gaseous GaCpMe2, name: (cyclopentadienyl)dimethylgallium by ωB97M-V without VV10//ωB97X-D3(BJ) (remark: not checked against measurements) -> α$_{iso}$ (static, electronic) 16.5 Å³
gaseous Ru(cod)(CO)3, name: tricarbonyl(1,5-cyclooctadiene)ruthenium by ωB97M-V without VV10//ωB97X-D3(BJ) (remark: not checked against measurements) -> α$_{iso}$ (static, electronic) 24.9 Å³
gaseous ScMe3, name: trimethylscandium by ωB97M-V without VV10//ωB97X-D3(BJ) (remark: not checked against measurements) -> α$_{iso}$ (static, electronic) 11.9 Å³
gaseous CHF2CHF, name: 1,2,2-trifluoroethyl radical by ωB97M-V without VV10//ωB97X-D3(BJ) (remark: not checked against measurements) -> α$_{iso}$ (static, electronic) 4.40 Å³
gaseous InMe(NHtBu), name: (tert-butylamido)(methyl)indium by ωB97M-V without VV10//ωB97X-D3(BJ) (remark: not checked against measurements) -> α$_{iso}$ (static, electronic) 18.0 Å³
gaseous Ru(C2H4)(CO)3, name: tricarbonyl(ethylene)ruthenium by ωB97M-V without VV10//ωB97X-D3(BJ) (remark: not checked against measurements) -> α$_{iso}$ (static, electronic) 16.3 Å³
gaseous Mo(NH2)3, name: triamidomolybdenum by ωB97M-V without VV10//ωB97X-D3(BJ) (remark: not checked against measurements) -> α$_{iso}$ (static, electronic) 11.0 Å³
gaseous GaMe2(OH), name: hydroxodimethylgallium by ωB97M-V without VV10//ωB97X-D3(BJ) (remark: not checked against measurements) -> α$_{iso}$ (static, electronic) 8.72 Å³
gaseous LaH2(OH), name: dihydrido(hydroxo)lanthanum by ωB97M-V without VV10//ωB97X-D3(BJ) (remark: not checked against measurements) -> α$_{iso}$ (static, electronic) 9.08 Å³
gaseous B(OEt)2, name: diethoxoboron by ωB97M-V without VV10//ωB97X-D3(BJ) (remark: not checked against measurements) -> α$_{iso}$ (static, electronic) 11.6 Å³
gaseous Si(iBu)Cl3, name: trichloro(isobutyl)silane by ωB97M-V without VV10//ωB97X-D3(BJ) (remark: not checked against measurements) -> α$_{iso}$ (static, electronic) 17.0 Å³
gaseous Rh(CO)(PH3), name: carbonyl(phosphine)rhodium by ωB97M-V without VV10//ωB97X-D3(BJ) (remark: not checked against measurements) -> α$_{iso}$ (static, electronic) 13.2 Å³
gaseous GaF3(SMe2), name: (dimethyl sulfide)trifluorogallium by ωB97M-V without VV10//ωB97X-D3(BJ) (remark: not checked against measurements) -> α$_{iso}$ (static, electronic) 10.6 Å³
gaseous As(OEt)2, name: diethoxoarsenic by ωB97M-V without VV10//ωB97X-D3(BJ) (remark: not checked against measurements) -> α$_{iso}$ (static, electronic) 13.6 Å³
gaseous TiI2, name: titanium diiodide by ωB97M-V without VV10//ωB97X-D3(BJ) (remark: not checked against measurements) -> α$_{iso}$ (static, electronic) 16.1 Å³
gaseous CH2NH2, name: aminomethyl radical by ωB97M-V without VV10//ωB97X-D3(BJ) (remark: not checked against measurements) -> α$_{iso}$ (static, electronic) 4.04 Å³
gaseous Pd(CO)2, name: dicarbonylpalladium by ωB97M-V without VV10//ωB97X-D3(BJ) (remark: not checked against measurements) -> α$_{iso}$ (static, electronic) 9.85 Å³
gaseous SiH2(SMe), name: dihydrido(methanethiolato)silicon by ωB97M-V without VV10//ωB97X-D3(BJ) (remark: not checked against measurements) -> α$_{iso}$ (static, electronic) 10.2 Å³
gaseous Co(NH2)(chd), name: amido(1,3-cyclohexadiene)cobalt by ωB97M-V without VV10//ωB97X-D3(BJ) (remark: not checked against measurements; a ground state's spin is unsure) -> α$_{iso}$ (static, electronic) 16.1 Å³
gaseous MoCl(CO)2, name: dicarbonylchloromolybdenum by ωB97M-V without VV10//ωB97X-D3(BJ) (remark: not checked against measurements; a ground state's spin is unsure) -> α$_{iso}$ (static, electronic) 13.5 Å³
gaseous AlBr3(NCMe), name: (acetonitrile)tribromoaluminium by ωB97M-V without VV10//ωB97X-D3(BJ) (remark: not checked against measurements) -> α$_{iso}$ (static, electronic) 17.7 Å³
gaseous SnF(NH2)3, name: triamidofluorotin by ωB97M-V without VV10//ωB97X-D3(BJ) (remark: not checked against measurements) -> α$_{iso}$ (static, electronic) 9.47 Å³
gaseous IF2, name: iodine difluoride by ωB97M-V without VV10//ωB97X-D3(BJ) (remark: not checked against measurements) -> α$_{iso}$ (static, electronic) 5.59 Å³
gaseous Ru(allyl)2(CO)2, name: bis(allyl)dicarbonylruthenium by ωB97M-V without VV10//ωB97X-D3(BJ) (remark: not checked against measurements) -> α$_{iso}$ (static, electronic) 20.1 Å³